Computed values

[HSE06] triclinic Mo2RuTe4 (P-1): calculated smallest direct gap = 0.44 eV, calculated electronic band gap Eg with SOC included = 0.20 eV, calculated smallest direct gap including spin–orbit coupling (SOC) = 0.25 eV
[HSE06] hexagonal Mo3Se6Te2W (P-6m2): calculated smallest direct gap = 1.05 eV, calculated electronic band gap Eg with SOC included = 0.86 eV, calculated smallest direct gap including spin–orbit coupling (SOC) = 0.86 eV
[HSE06] monoclinic AmF7K3 (Cm): calculated smallest direct gap = 3.56 eV
[HSE06] rhombohedral Li2O6PuSc (R3): calculated smallest direct gap = 3.10 eV
[HSE06] trigonal Li2S3SeV2 (P3m1): calculated smallest direct gap = 1.51 eV
[HSE06] monoclinic Cs3LiPa2Se6 (C2/m): calculated smallest direct gap = 2.23 eV
[HSE06] monoclinic CdC5ONH5Cl2 (C2/c): calculated smallest direct gap = 4.62 eV, calculated electronic band gap Eg with SOC included = 4.57 eV
[HSE06] CdSiN2 (Pna21): calculated smallest direct gap = 3.34 eV, calculated electronic band gap Eg with SOC included = 2.80 eV
[HSE06] monoclinic C6H10N18O4 (P21/c): calculated smallest direct gap = 3.23 eV, calculated electronic band gap Eg with SOC included = 3.13 eV
[HSE06] rhombohedral La2MnO6Zn (R-3): calculated smallest direct gap = 3.59 eV
[r2SCAN+U] Sr3CuSb2O9 (C2/m): calculated smallest direct gap = 1.40 eV, calculated electronic band gap Eg with SOC included = 1.36 eV
[HSE06] monoclinic AmF7K2 (C2/c): calculated smallest direct gap = 2.38 eV
[HSE06] Ba2GaAsTe5 (Pnma): calculated smallest direct gap = 1.79 eV, calculated electronic band gap Eg with SOC included = 1.45 eV, calculated smallest direct gap including spin–orbit coupling (SOC) = 1.63 eV
[r2SCAN+U] trigonal CoGeIrO6 (P-31c): calculated smallest direct gap = 0.37 eV, calculated electronic band gap Eg with SOC included = 0.16 eV
[HSE06] rhombohedral O6RhSr3 (R-3): calculated smallest direct gap = 1.67 eV
[HSE06] trigonal Cl2PRh (P3m1): calculated smallest direct gap = 3.32 eV, calculated electronic band gap Eg with SOC included = 2.83 eV
[GW (G₀W₀@r2SCAN)] monoclinic O7Sc2Ti2 (C2/m): calculated smallest direct gap = 6.08 eV, quasiparticle residue at the top of the valence band = 0.75, quasiparticle weight at the conduction band minimum = 0.75
[HSE06] rhombohedral AuCu3S2 (R-3m): calculated smallest direct gap = 2.67 eV, calculated electronic band gap Eg with SOC included = 2.42 eV, calculated smallest direct gap including spin–orbit coupling (SOC) = 2.42 eV
[r2SCAN+rVV10] trigonal Bi2BrClTe2 (P3m1): calculated smallest direct gap = 1.46 eV, calculated electronic band gap Eg with SOC included = 0.53 eV
[HSE06] tetragonal CaCs2GeI6 (P4/mmm): calculated smallest direct gap = 1.61 eV, calculated electronic band gap Eg with SOC included = 1.37 eV, calculated smallest direct gap including spin–orbit coupling (SOC) = 1.40 eV
[HSE06] monoclinic F6InTiV (C2/c): calculated smallest direct gap = 2.79 eV
[HSE06] BiOAt (P4/nmm): calculated smallest direct gap = 2.00 eV, calculated electronic band gap Eg with SOC included = 0.69 eV, calculated smallest direct gap including spin–orbit coupling (SOC) = 0.74 eV
[HSE06] monoclinic Mo5O8Sn (P21/c): calculated smallest direct gap = 0.52 eV
[r²SCAN] monoclinic CsGeO2RbS (C2/m): calculated smallest direct gap = 3.61 eV
[HSE06] trigonal Br2Mg2Se (P-3m1): calculated smallest direct gap = 4.25 eV, calculated electronic band gap Eg with SOC included = 3.81 eV, calculated smallest direct gap including spin–orbit coupling (SOC) = 4.10 eV
[HSE06] tetragonal C16H6O10Ti2 (I4122): calculated smallest direct gap = 3.43 eV, calculated electronic band gap Eg with SOC included = 3.43 eV
[HSE06] Cs5LiAs2 (P63/mmc): calculated smallest direct gap = 1.15 eV, calculated electronic band gap Eg with SOC included = 0.68 eV
[r²SCAN] rhombohedral Ag2C2CaO6 (R-3): calculated smallest direct gap = 2.42 eV
[HSE06] monoclinic Ag3Br6I2U (C2/m): calculated smallest direct gap = 1.52 eV
[HSE06] monoclinic O9Ru2Sr3Zn (P21/c): calculated smallest direct gap = 2.62 eV
[HSE06] Cu3TaTeSe3 (R3m): calculated smallest direct gap = 2.78 eV, calculated electronic band gap Eg with SOC included = 2.07 eV, calculated smallest direct gap including spin–orbit coupling (SOC) = 2.76 eV
[HSE06] orthorhombic Br3Cs2FPb (Immm): calculated smallest direct gap = 3.26 eV, calculated electronic band gap Eg with SOC included = 2.53 eV, calculated smallest direct gap including spin–orbit coupling (SOC) = 2.53 eV